Computed values

We ran r2SCAN+D3(BJ) on Pt7MoN16 (P-1) (distant dopant pair) (remark: doubtful: the moment doesn't fit the electron count, so bands are partly filled on this k-mesh) and found that its net spin magnetic moment per cell is 4.6 Bohr magnetons and its maximum spin magnetic moment on a single atom is 1.546 Bohr magnetons.
We ran mBEEF on a neutral Ba vacancy (site 1 of 2) in Ba2NH (R3m) (28-atom cell) and found that its net spin magnetic moment per cell is 2 Bohr magnetons and its maximum spin magnetic moment on a single atom is 0.443 Bohr magnetons.
We ran r2SCAN-L on a neutral molybdenum interstitial in CrMo2VO6 (R3) (40-atom host supercell) (remark: doubtful: the moment doesn't fit the electron count, so bands are partly filled on this k-mesh) and found that its net spin magnetic moment per cell is 3.475 Bohr magnetons and its maximum spin magnetic moment on a single atom is 1.893 Bohr magnetons.
We ran r2SCAN+D3(BJ)-ATM on Au substituting for Mg (site 1 of 2) in Mg2Cd6S3Se5 (Cm) (1 in 4) (remark: doubtful: the moment doesn't fit the electron count, so bands are partly filled on this k-mesh) and found that its net spin magnetic moment per cell is 0.831 Bohr magnetons and its maximum spin magnetic moment on a single atom is 0.204 Bohr magnetons.
When sulfur-site nitrogen in a sheet of Ga2SeS (on 1 of 8 sublattice sites) is calculated with DFT-PBEsol, the net spin magnetic moment per cell is 1 Bohr magnetons and the maximum spin magnetic moment on a single atom is 0.314 Bohr magnetons.
We ran DFT-PBEsol on Si substituting for N (site 2 of 3) in Al4N3P (Pm) (1 in 12) and found that its net spin magnetic moment per cell is 1 Bohr magnetons and its maximum spin magnetic moment on a single atom is 0.167 Bohr magnetons.
We ran DFT (LDA) on Ga substituting for Ti in TiS3 (P21/m) (1 in 8) (remark: doubtful) and found that its net spin magnetic moment per cell is 0.306 Bohr magnetons and its maximum spin magnetic moment on a single atom is 0.057 Bohr magnetons.
We ran PBEsol+SOC on nitrogen-site germanium (4-fold site) in low-pressure Mg3BN3 (on 1 of 18 sublattice sites) and found that its net spin magnetic moment per cell is 1.002 Bohr magnetons, its maximum spin magnetic moment on a single atom is 0.277 Bohr magnetons and its max. abs. orbital moment on a single atom is 0.051 Bohr magnetons.
When the neutral iridium vacancy in AlIrTaLi (F-43m) (32-atom host supercell) is calculated with DFT (LDA) (remark: doubtful), the net spin magnetic moment per cell is 0.002 Bohr magnetons and the maximum spin magnetic moment on a single atom is 0.000 Bohr magnetons.
We ran rVV10 on the neutral copper vacancy in Cu2TeBr6 (R-3) (36-atom host supercell) and found that its net spin magnetic moment per cell is 1 Bohr magnetons and its maximum spin magnetic moment on a single atom is 0.182 Bohr magnetons.
We ran DFT-r2SCAN on zinc-site chromium in cubic ZnTe (on 1 of 16 sublattice sites) and found that its net spin magnetic moment per cell is 4 Bohr magnetons and its maximum spin magnetic moment on a single atom is 3.846 Bohr magnetons.
When substitutional chlorine in rhombohedral graphite (C) (R-3m) (on 1 of 50 sublattice sites) is calculated with rVV10 (remark: doubtful: the moment doesn't fit the electron count, so bands are partly filled on this k-mesh), the net spin magnetic moment per cell is 0.556 Bohr magnetons and the maximum spin magnetic moment on a single atom is 0.058 Bohr magnetons.
When vanadium-site copper in orthorhombic V2O5 (Pmmn) (on 1 of 8 sublattice sites) is calculated with DFT (LDA), the net spin magnetic moment per cell is 0.001 Bohr magnetons and the maximum spin magnetic moment on a single atom is 0.001 Bohr magnetons.
When a neutral fluorine interstitial in AgScNa2F6 (R3) (30-atom host supercell) is calculated with r2SCAN+D3(BJ)-ATM, the net spin magnetic moment per cell is 1 Bohr magnetons and the maximum spin magnetic moment on a single atom is 0.373 Bohr magnetons.
When a neutral Cs vacancy (16-fold site) in Cs4BeP2 (R-3m) (28-atom cell) is calculated with DFT-r2SCAN (remark: doubtful), the net spin magnetic moment per cell is 0.250 Bohr magnetons and the maximum spin magnetic moment on a single atom is 0.017 Bohr magnetons.
We ran AM05 on a neutral oxygen interstitial defect in Ni2PdCo (I-4m2) (32-atom host supercell) (remark: doubtful) and found that its net spin magnetic moment per cell is 27.44 Bohr magnetons.